Task: estimate the r2SCAN+rVV10 result for La6As5Te (space group C2/m).
Answer: La–As nearest-neighbor distance 3.00 Å and La–Te nearest-neighbor distance 3.22 Å

Task: estimate the r2SCAN+rVV10 result for C₁₂H₁₈BaN₈O₁₀ (space group C2).
Answer: Ba–O nearest-neighbor distance 2.75 Å

Task: estimate the r2SCAN result for MnFeCo2P2 (space group Pmc21).
Answer: Co–P nearest-neighbor distance 2.11 Å, Fe–P nearest-neighbor distance 2.17 Å and Mn–P nearest-neighbor distance 2.43 Å

Q: What does r2SCAN give for Ba₂CuSi₃ (space group Fmmm)?
A: The Cu–Si nearest-neighbor distance is 2.40 Å, the minimum Si–Si interatomic distance is 2.40 Å, the Ba–Si nearest-neighbor distance is 3.43 Å and the Ba–Cu nearest-neighbor distance is 3.48 Å.

Q: What does r2SCAN give for Cu3Pt3Se8 (space group R-3m)?
A: The Cu–Se nearest-neighbor distance is 2.33 Å and the Pt–Se nearest-neighbor distance is 2.52 Å.

Task: estimate the r2SCAN+rVV10 result for Ba₉La₂S₁₂ (space group C2/m).
Answer: La–S nearest-neighbor distance 2.95 Å and Ba–S nearest-neighbor distance 3.05 Å

Q: What does r2SCAN give for TlTiWO₅F (space group Ima2)?
A: The W–O nearest-neighbor distance is 1.79 Å, the Ti–O nearest-neighbor distance is 1.80 Å, the Ti–F nearest-neighbor distance is 1.99 Å and the Tl–O nearest-neighbor distance is 2.71 Å.

Task: estimate the r2SCAN result for NbIr (space group Pmma).
Answer: Nb–Ir nearest-neighbor distance 2.76 Å

Task: estimate the r2SCAN result for WFePd6 (space group P4/mmm).
Answer: minimum Pd–Pd interatomic distance 2.72 Å, W–Pd nearest-neighbor distance 2.72 Å and Fe–Pd nearest-neighbor distance 2.75 Å

Q: What does r2SCAN give for V2Pd9Zn (space group P4/mmm)?
A: The V–Pd nearest-neighbor distance is 2.67 Å, the minimum Pd–Pd interatomic distance is 2.73 Å and the Pd–Zn nearest-neighbor distance is 2.73 Å.

Task: estimate the r2SCAN result for Ca₄MgF₁₀ (space group I4/m).
Answer: Mg–F nearest-neighbor distance 2.22 Å and Ca–F nearest-neighbor distance 2.32 Å

Task: estimate the r2SCAN+rVV10 result for C₁₃H₁₉NO₃ (space group P2₁).
Answer: H–O nearest-neighbor distance 0.98 Å, C–H nearest-neighbor distance 1.08 Å, C–O nearest-neighbor distance 1.36 Å, minimum C–C interatomic distance 1.38 Å and C–N nearest-neighbor distance 1.45 Å

Q: What does r2SCAN give for EuAsO2Cl (space group P21/m)?
A: The As–O nearest-neighbor distance is 1.75 Å, the Eu–O nearest-neighbor distance is 2.47 Å and the Eu–Cl nearest-neighbor distance is 2.88 Å.

Q: What does r2SCAN give for Sc₆Ge₂As₃Te (space group C2/m)?
A: The Sc–As nearest-neighbor distance is 2.67 Å, the Sc–Ge nearest-neighbor distance is 2.76 Å and the Sc–Te nearest-neighbor distance is 2.90 Å.

Task: estimate the r2SCAN+U result for Ra₂La₂Cu₂Ti₂O₁₁ (space group P4/mmm).
Answer: Ti–O nearest-neighbor distance 1.85 Å, Cu–O nearest-neighbor distance 1.99 Å, La–O nearest-neighbor distance 2.52 Å and Ra–O nearest-neighbor distance 2.83 Å

Q: What does r2SCAN give for IrPtGa₄ (space group I4₁/amd)?
A: The Ir–Ga nearest-neighbor distance is 2.54 Å and the Pt–Ga nearest-neighbor distance is 2.58 Å.